Computed values

| Compound | Symmetry | Case | Theory | Relative contribution of four-phonon processes to the scattering of heat-carrying modes at 300 K, from the Boltzmann transport equation with HSE06 [%] | Mean free path above which phonons carry half of the heat at 300 K (Boltzmann transport, HSE06) [nm] |
|---|---|---|---|---|---|
| monoclinic NbVO4 | No. 12 | temperature: 300 | HSE | 7.1 | 39.9 |